According to DFT-r2SCAN, (10-13)[1-210] STGB in hcp Os (remark: not checked against measurements) has a work of separation of 6.88 J/m². At the transition-state theory on optB88-vdW//r²SCAN+rVV10 level, the reaction [C4H9O3P]H* + MoCl5 → [C4H9O3P]MoCl4* + HCl at a full inhibitor layer of butylphosphonic acid (bound by BuPO3H2 + OH* → PC4H10O3* + H2O; 4.7 per nm²), less one molecule per cell, on a-Ta2O5 with a surface OH coverage of 4.7 per nm² (1.27 nm² cell, gas at 10 Pa) (remark: not checked against measurements; a chelated product may be lower; from a constrained structure, not a true saddle; one patch of a glass that a learned potential made; the products lie above the transition state; the reference layer relaxed to a lower form; the separated products may be too high; the slab has a lower form; with estimated vibrations) shows a log10 of the net rate per site in s⁻¹, ignoring competing reactions (250 °C) of 4.1, a log10 of the net rate per site in s⁻¹, ignoring competing reactions (400 °C) of 4.0 and a log10 of the net rate per site in s⁻¹, ignoring competing reactions (550 °C) of 3.8.